First-principles data

## a single Mo adatom on Ru(0001) with Cu in a quarter of its top layer
r2SCAN+rVV10 results
remark: the program warned about an electronic state; the slab's magnetism may be an artefact; the added element's arrangement is assumed
distance to the nearest Ru atom (at its lowest site): 2.33 Å
height above the clean surface's outermost atom (at its lowest site): 1.54 Å
Bader charge (at its lowest site): 0.50 e
magnitude of its Hirshfeld spin moment (at its lowest site): 0.01 μB

## Ir-on-Ir(111) thermal ALD (IrCl(CO)3 → AlH3(N(CH3)3)), doses: 10 Pa for 2 s then 100 Pa for 10 s, with 5 s purges
a mean-field microkinetic model on RPBE//rev-vdW-DF2 (worse than guessing on published processes) results
remark: this model missed its lab check; the model has no sink for the precursor's carbon, so any that stays limits growth; growth, off the film's composition, with solid AlN favoured; the co-reactant alone keeps depositing its own metal
net Ir growth per cycle (200 °C): 0.92 atoms/nm²

## gaseous B(vinyl)2, name: divinylboron
PBE0-D3(BJ)//ωB97X-D3(BJ) results
remark: not checked against measurements
vertical ionization energy: 6.49 eV
adiabatic ionization energy: 6.44 eV
vertical electron affinity: 0.17 eV
adiabatic electron affinity: 0.59 eV
anion vertical detachment energy: 0.91 eV

## formation of neutral [FeF2(OH)(H2O)3] and H⁺ from the [FeF2(H2O)4]⁺ cation in water
PBE0-D3(BJ)/SMD//B3LYP-D4 with 12 explicit outer waters results
remark: the same calculation in ωB97M-V/SMD missed its lab check; the method's mean absolute error on like measurements is 2.2 log units
pKa at 25 °C: 3.8

## Hf0.5Zr0.5O2 in the polar orthorhombic Pca2_1 phase, (111) film at +1% biaxial strain, one quasi-random Hf16Zr16O64 cell, single domain, axis 1 the long one and 3 along the polarization as counted from fluorite
r2SCAN+rVV10 results
remark: not checked against measurements
piezoelectric constant e33: -1.44 C/m²
piezoelectric constant e31: -1.94 C/m²
piezoelectric constant e32: -1.70 C/m²
piezoelectric constant e15: -0.31 C/m²
piezoelectric constant e24: 0.68 C/m²

## otherwise H-terminated Si(001)-(2×1), reaction SiHCl* → Si* + HCl(g) (elimination from an adsorbed fragment; the group's Cl leaves with one of its own H atoms) bridging neighbouring atoms of two dimers in one row (Si and Si), 2.36 nm² cell
r2SCAN+rVV10 results
remark: the reference surface relaxed to a lower form
Cl-H distance at the transition state (a bond that the reaction forms): 1.66 Å
Si-Cl distance at the transition state (a bond that the reaction breaks): 2.80 Å
Si-H distance at the transition state (a bond that the reaction breaks): 1.62 Å
lower bound on the transition state's imaginary frequency: 811 cm-1

## diamond-cubic Ge (Fd-3m), Pb on Ge's site, in the growth that favours it most, with chemical potentials relative to the elements of 0 eV for Pb and 0 eV for Ge
r2SCAN with HSE06 band edges results
remark: an unsure finite-size correction; not checked against measurements
formation energy with Fermi level at valence band top (charge 0): 0.93 eV
formation energy with Fermi level in mid gap: 0.93 eV

## Co (Fm-3m), free-standing 0.69 nm thick (100) film, 4 atomic layers, 300 K, current along [011]
r2SCAN on rescaled PBEsol geometries results
remark: not checked against measurements; a lower magnetic state may have been missed
ballistic conductance per width (Fermi level shifted by -0.2 eV): 12.2 G₀/nm
ballistic conductance per width (Fermi level shifted by -0.1 eV): 12.0 G₀/nm
ballistic conductance per width (Fermi level shifted by +0.1 eV): 13.4 G₀/nm
ballistic conductance per width (Fermi level shifted by +0.2 eV): 13.3 G₀/nm

## intermediate in the aqueous cleavage of the Zn-O bond of Zn(OH)(H2O)2-OSn(OH)3 (a cluster model of an oxide of In, Ga, Zn or Sn, such as IGZO or ITO) by HF, 3 further explicit waters, etchant at 1 mol/L, a path on which the metal first binds the new group; at this point: with the bond whole and a new group other than water on the metal
B3LYP-D4/C-PCM results
Zn-O distance (bond to the leaving group): 1.997 Å
Zn-F distance (new bond): 1.873 Å
angle between the new bond and the bond to the leaving group: 121 degrees

## the reaction Ta(CH3O)(NH)* → Ta(CH3O)N* + H* on N-terminated ε-TaN(10-11)
r2SCAN+rVV10//rev-vdW-DF2 results
remark: this method puts whole depositions too far uphill
reaction energy (each species adsorbed separately): -0.72 eV

## otherwise H-terminated Si(001)-(2×1), reaction CH3* + H* → CH4(g) (recombinative desorption) at facing atoms of two dimer rows (Ge-CH3 and Ge-H), 2.36 nm² cell
rev-vdW-DF2//r2SCAN+rVV10 results
remark: r2SCAN+rVV10 missed its lab check on barriers; a state with two lone dangling bonds may have a lower, spin-polarized form
activation barrier (from the start of the path): 2.04 eV
reverse barrier (from the adsorbed products): 0.85 eV

## hafnium(IV) oxide, O PKA, monoclinic baddeleyite structure, axes a < b < c, β = 99°, bonded to 4 Hf, 192-atom cell at 0 K, kicked about 3° off [001], 50° from pointing at a bonded neighbour, on a line that passes 0.2 Å from the O atom 2.6 Å ahead
r2SCAN molecular dynamics results
farthest excursion of the struck atom (after a recoil of 11.9 eV): 1.32 Å
farthest excursion of the struck atom (after a recoil of 17.2 eV): 1.98 Å
farthest excursion of the struck atom (after a recoil of 18.8 eV): 2.34 Å

## amorphous 3:1:2 indium-gallium-zinc oxide, O atom (neighbours Zn at 1.84 Å (which has 3 O), Ga at 1.86 Å (3 O), Zn at 2.13 Å (4 O); 2.45 Å from the defect) at an O vacancy (charge +1; the missing O was bonded to 1 In, 1 Ga and 2 Zn; nearest metals Ga at 1.9 Å, Zn at 2.0 Å, Zn at 2.4 Å, In at 2.6 Å and In at 3.4 Å)
r²SCAN results
remark: a learned potential made the glass; this form is never the stable one in HSE06
net s spin on the atom (in its PAW sphere): 0.005 electrons
net p spin on the atom (in its PAW sphere): 0.061 electrons

## polar orthorhombic (Pca2_1) Hf0.5Zr0.5O2, Al on 6.25% of cation sites, Si on 3.12% of cation sites, compensating O vacancies on 1.56% of O sites, stress-free, one quasi-random Zr15Hf14Al2SiO63 cell, uniform polarization reversal with the polar and spacer layers swapping roles
PBEsol results
remark: not checked against measurements; the polar phase is strongly distorted
switching barrier: 29.2 meV per formula unit
energy of the reversed state relative to the start, with the dopants left in place: 19.4 meV per formula unit
spontaneous polarization (half the charge switched along c): 35.3 μC/cm²

## one copper atom on an unsupported, defect-free monolayer of 1H-TaS2, where it lands
rev-vdW-DF2 results
remark: the same calculation in r2SCAN+rVV10 missed its lab check
distance from the sheet's mid-plane: 2.67 Å

## gas-phase reaction Sn(hmds)2 + NH3 → Sn(NH2)(hmds) + SiMe3(NHSiMe3), hmds: bis(trimethylsilyl)amido
transition-state theory on ωB97M(2)//PBE0-D3(BJ) results
remark: not checked against measurements; the barrier from the reactants' complex may be much higher
log10 of the rate per molecule in s⁻¹ under 100 Pa of the co-reactant (200 °C): 0.2
log10 of the rate per molecule in s⁻¹ under 100 Pa of the co-reactant (300 °C): 0.5
log10 of the rate per molecule in s⁻¹ under 100 Pa of the co-reactant (400 °C): 0.7